At the r2SCANh level, AgGa15As15I [P3m1] shows an E_f of -0.38 eV atom⁻¹.

At the r2SCAN level, Ag2Cu2TeO6 [C2/m] shows an E_f of -0.71 eV atom⁻¹.

At the r2SCAN level, Ti3WC4 [P63mc] shows an E_f of -0.80 eV atom⁻¹.

At the r2SCAN level, ZnNi2In2Rh2SnO12 [R3] shows an E_f of -1.34 eV atom⁻¹.

At the r2SCAN level, In2Zr6C3Se6 [P63/m] shows an E_f of -1.15 eV atom⁻¹.

At the r2SCAN level, CoGe [Pnma] shows an E_f of -0.10 eV atom⁻¹.

At the HSE06 level, CaBePF [P4/nmm] shows an E_f of -2.04 eV atom⁻¹.

At the r2SCAN level, Ti26Ta3Nb3N32 [R3m] shows an E_f of -1.79 eV atom⁻¹.

According to r2SCAN, Co7Si18 [R-3m] has an E_f of -0.30 eV atom⁻¹.

According to r2SCAN, YSi3 [I4/mmm] has an E_f of -0.32 eV atom⁻¹.

According to PBEsol, SrCaY8Th2C15 [P2/m] has an E_f of -0.26 eV atom⁻¹.

At the r2SCAN level, VSb2 [I4/mcm] shows an E_f of -0.09 eV atom⁻¹.

According to HSE06, BaMo6O12 [I4/m] has an E_f of -2.06 eV atom⁻¹.

At the r2SCAN+rVV10 level, La8SiTe7 [Fm-3m] shows an E_f of -1.75 eV atom⁻¹.

According to r2SCAN+rVV10, GdCd7Zn8AsTe7Se8 [R3m] has an E_f of -0.68 eV atom⁻¹.

According to r2SCAN, GaTiV2N2 [P63/mmc] has an E_f of -1.25 eV atom⁻¹.

At the r2SCAN level, WN [P63mc] shows an E_f of -0.27 eV atom⁻¹. In the lab, WN (phase not stated) shows a formation enthalpy of -24 kJ/mol.

According to r2SCAN+rVV10, Ba3Bi2Se6 [C2/m] has an E_f of -1.48 eV atom⁻¹.

According to r2SCAN, Er5Rh2B8 [P-3m1] has an E_f of -0.57 eV atom⁻¹.

According to r2SCAN, TbNi2Si2 [I4/mmm] has an E_f of -0.88 eV atom⁻¹.

According to r2SCAN+rVV10, Lu2ZnSe4 [Pnma] has an E_f of -1.71 eV atom⁻¹.

According to r2SCAN, SrThCu2Ge2N2 [P4mm] has an E_f of -0.74 eV atom⁻¹.

According to r2SCAN, MgHfN2 [R-3m] has an E_f of -1.67 eV atom⁻¹.

According to r2SCAN, Mg4Al6S13 [I-43m] has an E_f of -1.35 eV atom⁻¹.

According to r2SCAN+rVV10, HgCd4ZnTe2Se4 [P1] has an E_f of -0.58 eV atom⁻¹.

According to r2SCAN, Sc4HfN5 [Immm] has an E_f of -2.19 eV atom⁻¹.

According to r2SCAN+rVV10, Ag2HfI2Cl4 [P-1] has an E_f of -1.23 eV atom⁻¹.

At the r2SCAN+U+rVV10 level, Co3Mn4O14 [C2] shows an E_f of -1.34 eV atom⁻¹.

According to r2SCAN, MgCdNiO4 [Imma] has an E_f of -1.58 eV atom⁻¹.

At the r2SCAN+rVV10 level, CsKSi2 [C2/c] shows an E_f of -0.15 eV atom⁻¹.

At the r2SCAN level, RuSi2 [C2/m] shows an E_f of -0.49 eV atom⁻¹. Measurements on RuSi2 (phase not stated) find a formation enthalpy of -16 kcal/mol (298 K).

According to r2SCAN, BaZr12C9O6 [P4/mmm] has an E_f of -1.78 eV atom⁻¹.